Simulation summary

compound & system & theory & result \\
\hline
second TS of F⁻-induced Zr–O bond scission in aqueous Zr(OH)3-OZr(OH)3 (a molecular model of ZrO2) & 1 further explicit water, etchant at 1 mol/L, a path on which the metal first binds the new group; at this point: H transfer & B3LYP-D4/C-PCM & Zr-O distance (bond to the leaving group) 2.059 Å; magnitude of the imaginary frequency 1265 cm-1 \\
saddle point for breaking the Zr-O bond of the Zr(OH)F2-OZr(OH)3 cluster (ZrO2 model) by the OH⁻ anion in water & 3 further explicit waters, etchant at 1 mol/L, hydrolysis; at this point: Zr-O breaks & B3LYP-D4/C-PCM & Zr-O distance (bond to the leaving group) 3.113 Å; magnitude of the imaginary frequency 123 cm-1 \\
first intermediate in the aqueous cleavage of the Zr-O bond of Zr(OSiH3)2(OH)-OSiH3 (a cluster model of a silicate of Zr) by HF with H3O⁺ & 3 further explicit waters, etchant at 1 mol/L, its parts already together, a path on which the metal first binds the new group; at this point: with the bond whole and a new group other than water on the metal & B3LYP-D4/C-PCM & Zr-O distance (bond to the leaving group) 1.990 Å; Zr-F distance (new bond) 2.364 Å; angle between the new bond and the bond to the leaving group 77 degrees \\
fourth transition state in the aqueous cleavage of the Zr-O bond of ZrF3-OZr(OH)3 (a cluster model of ZrO2) by H2O2 (keeping its O-O bond) & 3 further explicit waters, etchant at 1 mol/L, a path on which the metal first binds the new group; at this point: Zr-O breaks & B3LYP-D4/C-PCM & Zr-O distance (bond to the leaving group) 2.974 Å; magnitude of the imaginary frequency 112 cm-1 \\